First-principles data

formula  system  functional  remark  result
pristine (111) facet of Ag  ordered monolayer of the sulfonic acid C8H18O3S (R-SO3H → RSO3* + ½ H2, R = octyl), 2-molecule cell, 3.97 molecules/nm²  rev-vdW-DF2  this kind of calculation missed its lab check; such changes were mostly too negative  Φ_coated − Φ_uncoated -1.04 eV
amorphous gallium-zinc oxide (1:1 Ga:Zn)  O atom (bonded to 1 Ga and 2 Zn; 3.88 Å from the defect) at interstitial H (charge +1; as a hydroxyl; nearest metals Zn at 2.5 Å, Ga at 2.5 Å, Ga at 2.5 Å, Ga at 2.6 Å and Zn at 2.8 Å)  DFT (r2SCAN)  not checked against measurements; a learned potential made the glass; includes a lasting rearrangement of the glass; without the cell's charged background, about 0.2 eV higher per unit of positive charge; with the core hole its sign may differ  O 1s XPS binding energy shift (initial-state approximation) referenced to the mean of all O sites in the defect-free film -0.53 eV; initial-state O 1s core-level binding energy shift relative to the same atom in the defect-free structure -0.04 eV
the reaction Ru(Me-amd)2(CO)2* → Ru(Me-amd)(CO)2* + Me-amd* on Ru(0001) precovered with 5.0 H per nm²  1.59 nm² cell, Me-amd: N,N'-dimethylacetamidinate  optB88-vdW//rev-vdW-DF2  the same calculation in rev-vdW-DF2 missed its lab check on clean surfaces' barriers; the search may have missed a lower arrangement of the layer; the clean surface was searched harder than the layer  change in transition-state energy from the clean surface, with both energies relative to the gas 0.34 eV
amorphous indium-gallium oxide (2:1 In:Ga)  In atom (bonded to 5 O at 2.03 to 2.30 Å), pristine, quenched model 3  LAK on r2SCAN geometries  such values missed their lab check, which had only other elements; a learned potential made the glass  ¹¹⁵In quadrupolar coupling constant C_Q -354 MHz
amorphous indium-zinc oxide (1:5 In:Zn)  O atom (bonded to 1 In and 2 Zn; to 1 In and 3 Zn without the defect; 1.60 Å from the defect) at interstitial H (charge -1; as a hydroxyl; nearest metals Zn at 2.4 Å, Zn at 2.5 Å, Zn at 2.7 Å, Zn at 2.8 Å and Zn at 2.8 Å)  LAK on r2SCAN geometries  such values missed their lab check; a learned potential made the glass; it may ionize in a larger cell; metals trap two of the electrons, and in HSE06 such forms are almost never as stable as charge +1  ¹⁷O quadrupole coupling C_Q (eQV_zz/h) -3.46 MHz
α-cristobalite SiO2(101) with 4.9 Si-H per nm²  surface Si atom (bonded to 3 O, and to O of the adsorbate; 0.1 Å below the adsorbate-free surface's top heavy atom; one of 2 alike) beside reacted O3 (split into OH (with H from the slab, on Si) and HO2 (with H from the slab, on Si)), coverage 0.61 per nm²  r2SCAN+rVV10  other products may be lower  smallest bonded Si–O distance 1.61 Å; Si-O bond length (max) 1.62 Å; Si–O(ads) bond length 1.65 Å
an O vacancy with added 2 H near the interface of amorphous Al2O3 on amorphous SiO2  2.6 Å into the amorphous Al2O3 from interface 1  DFT (r2SCAN)  one site in one model; the passivant doesn't stay bonded at the defect; includes a wider rearrangement of the stack; not checked against measurements  binding energy against dissociation into 2 free H atoms (positive = bound), at E_F = E_V + E_g/2 of amorphous Al₂O₃ 5.61 eV
amorphous InGaZnO4 of low density (5.53 g/cm³)  Ga atom (bonded to 4 O; 3.93 Å from the defect) at an O vacancy with one H 3.2 Å away (charge -1; as H on metal; the missing O was bonded to 3 In and 1 Ga; the metals nearest to the vacant site are Zn at 1.4 Å, In at 1.8 Å, In at 2.3 Å, Ga at 3.0 Å and Ga at 3.5 Å)  DFT (r2SCAN)  such values missed their lab check; a learned potential made the glass; metals trap two of the electrons, and in HSE06 such forms are almost never as stable as charge +1; includes a lasting rearrangement of the glass  gallium-71 quadrupolar coupling C_Q 19.1 MHz; quadrupolar asymmetry parameter η_Q 0.77
aqueous Cd–Se oxidation reaction between Br₂ and the Cd(OH)(H₂O)₂–SeH molecular cluster model of CdSe  1 M etchant, +3 explicit H2O, multi-step oxidation  ωB97M-V/SMD//B3LYP-D4  this method missed its lab check; the vibrations don't confirm a saddle; includes the metal's uptake of water; the metal may hold too few waters  electronic energy of TS5 (Cd–Se bond cleavage) relative to the separated reactants -189.2 kJ/mol
pristine (11̄02) facet of α-phase Al₂O₃  surface Al atom (bonded to 5 O, and to N of the adsorbate; 0.2 Å below the adsorbate-free surface's top heavy atom) beside intact adsorbed pyridine, coverage 0.82 × 10¹⁴ cm⁻²  r2SCAN ΔSCF on r2SCAN+rVV10 geometries  -  Al 2p3/2 chemical shift referenced to the substrate's own Al 2p3/2 line -0.10 eV; initial-state part of BE(Al 2p3/2) − BE(substrate Al 2p3/2) -0.18 eV; relaxation contribution to the Al 2p3/2 chemical shift with respect to the substrate peak 0.08 eV
bare, unpassivated (110) InP  Cl atom (bonded to Mo; Cl-Mo 2.42 Å) of intact adsorbed MoO2Cl2, coverage 0.68 × 10¹⁴ cm⁻²  HSE06 ΔSCF on r2SCAN+rVV10 geometries  not checked against measurements; less sure, as electrons probably drifted into a level that the hole pulls down  Cl 2p3/2 core-level shift (CLS) from the line of Cl bound to Mo in gas-phase MoO₂Cl₂ -3.46 eV
Si–O bond cleavage in Si(OSiH₃)F₂-OSiH₃ (a cluster model of SiO₂) by H₃PO₄ in aqueous solution  no explicit water beyond the model, etchant concentration 1 mol·L⁻¹, secondary associative path (not the lowest found)  DLPNO-CCSD(T)/CBS//B3LYP-D4 plus ωB97M-V/SMD solvation  this method missed its lab check  Gibbs free energy barrier at 25 °C (largest rise from the reactants or any preceding minimum) 72.4 kJ/mol